Simulation summary

Co at the [1-10]-tilt Σ11 (113) symmetric grain boundary in fcc Ir (dopant on Ir site, 8.16 dopant atoms/nm²) was studied in r2SCAN, where its nearest-neighbour Co–Ir spacing (minimum) equals 2.49 Å, its min. Co-Co interatomic distance, d_min equals 2.72 Å, its net Bader charge of the Co solute atom equals 0.52 e, its Δδn (normal expansion, relative to clean GB) equals -0.17 Å and its magnetic moment of the Co solute equals 1.92 Bohr magnetons.